At the HSE06 with spin-orbit coupling where it matters, averaged at 300 K, over all directions level, MgZn₂Be₃Te₆ (C2) shows a direction-averaged hole mass from HSE06 of 0.48 mₑ.

According to HSE06 with spin-orbit coupling where it matters, averaged at 300 K, over all directions, MgGeAs₂ (I-42d) has a direction-averaged hole mass from HSE06 of 0.34 mₑ.

At the HSE06 with spin-orbit coupling where it matters, averaged at 300 K, over all directions level, Tl₄ScIn₃S₈ (Cc) (carriers: holes) shows a direction-averaged hole mass from HSE06 of 1.43 mₑ.

At the HSE06 with spin-orbit coupling where it matters, averaged at 300 K, over all directions level, ZnBe3Se3S (Pmn21) (carriers: holes) shows a direction-averaged hole mass from HSE06 of 0.63 mₑ.

According to HSE06 with spin-orbit coupling where it matters, averaged at 300 K, over all directions, MgCdBe2Te4 (I-42m) has a direction-averaged hole mass from HSE06 of 0.41 mₑ.

According to HSE06 with spin-orbit coupling where it matters, averaged at 300 K, over all directions, Cu₂BeGeS₄ (I-4) has a direction-averaged hole mass from HSE06 of 0.79 mₑ.

According to HSE06 with spin-orbit coupling where it matters, averaged at 300 K, over all directions, InS (Pnnm) has a direction-averaged hole mass from HSE06 of 0.75 mₑ.

At the HSE06 with spin-orbit coupling where it matters, averaged at 300 K, over all directions level, Al4Sb2Te2Se (Cmc21) (carriers: holes) shows a direction-averaged hole mass from HSE06 of 0.81 mₑ.

According to HSE06 with spin-orbit coupling where it matters, averaged at 300 K, over all directions, Ca₃Pb₄Se₇ (R3) (carriers: holes) has a direction-averaged hole mass from HSE06 of 0.46 mₑ.

According to HSE06 with spin-orbit coupling where it matters, averaged at 300 K, over all directions, LaAlN₂ (P4/nmm) has a direction-averaged hole mass from HSE06 of 0.72 mₑ.

At the HSE06 with spin-orbit coupling where it matters, averaged at 300 K, over all directions level, Cu₂HgSiTe₃S (Cm) shows a direction-averaged hole mass from HSE06 of 0.31 mₑ.

According to HSE06 with spin-orbit coupling where it matters, averaged at 300 K, over all directions, Ca₂BiI (R-3m) has a direction-averaged hole mass from HSE06 of 0.38 mₑ.

According to HSE06 with spin-orbit coupling where it matters, averaged at 300 K, over all directions, MgHg4S5 (I-4m2) has a direction-averaged hole mass from HSE06 of 1.14 mₑ.

According to HSE06 with spin-orbit coupling where it matters, averaged at 300 K, over all directions, NiAs-type MgSe (P6₃/mmc) has a direction-averaged hole mass from HSE06 of 1.09 mₑ.

According to HSE06 with spin-orbit coupling where it matters, averaged at 300 K, over all directions, RbErS₂ (R-3m) (carriers: holes) (remark: without spin-orbit coupling) has a direction-averaged hole mass from HSE06 of 0.85 mₑ.

According to HSE06 with spin-orbit coupling where it matters, averaged at 300 K, over all directions, MgZn₃O₄ (Pmn2₁) (carriers: holes) has a direction-averaged hole mass from HSE06 of 2.53 mₑ.

At the HSE06 with spin-orbit coupling where it matters, averaged at 300 K, over all directions level, SrMgSbCl (P4/nmm) shows a direction-averaged hole mass from HSE06 of 0.79 mₑ.

According to HSE06 with spin-orbit coupling where it matters, averaged at 300 K, over all directions, Ga₃AlN₄ (Cmc2₁) (carriers: holes) has a direction-averaged hole mass from HSE06 of 1.61 mₑ.

According to HSE06 with spin-orbit coupling where it matters, averaged at 300 K, over all directions, Be4Se3S (Pmn21) (carriers: holes) has a direction-averaged hole mass from HSE06 of 0.66 mₑ.

According to HSE06 with spin-orbit coupling where it matters, averaged at 300 K, over all directions, Al₃AsS₃ (Pc) has a direction-averaged hole mass from HSE06 of 2.93 mₑ.

At the HSE06 with spin-orbit coupling where it matters, averaged at 300 K level, ZnGa₂P₂S (Pmn2₁) (carriers: holes) shows a direction-averaged hole mass from HSE06 of 0.34 mₑ.

At the HSE06 with spin-orbit coupling where it matters, averaged at 300 K, over all directions level, AgCuMgSiTe₄ (I-4) (carriers: holes) shows a direction-averaged hole mass from HSE06 of 0.48 mₑ.

At the HSE06 with spin-orbit coupling where it matters, averaged at 300 K, over all directions level, AgAl₃AsPS₂ (Pmc2₁) (carriers: holes) shows a direction-averaged hole mass from HSE06 of 0.61 mₑ.

According to HSE06 with spin-orbit coupling where it matters, averaged at 300 K, over all directions, Mg₂Be₆Te₃Se₅ (P1) has a direction-averaged hole mass from HSE06 of 0.58 mₑ.